rev-vdW-DF2 gives Ir(acac)(CO)₂ coadsorbed with preadsorbed Si (2.2 per nm²) on Ir(211) (1.82 nm² cell, acac: acetylacetonate) a net adsorbate charge (Bader partitioning of the electron density) of -1.05 e, a work function change upon adsorption, ΔΦ of -0.44 eV and a highest unscaled harmonic adsorbate frequency ω_max of 3045 cm⁻¹.